DFT results

When MgHg2S3 (Cm) is calculated with PBEsol (remark: doubtful: it relaxed to a cell whose proportions differ from the given one's by over 8%), the hole mass (harmonic mean over directions) is 0.182 m_e, the shear modulus (Hill average) is 16.16 GPa, the Young's modulus (Hill average) is 44.43 GPa, the highest zone-centre vibration of the computed cell is 337.7 cm⁻¹, the energy relative to the Imm2 order is 1.152 meV/atom and the Poisson's ratio (Hill average) is 0.374.

When CsScS2 (R-3m) is calculated with WC, the hole mass (harmonic mean over directions) is 0.498 m_e.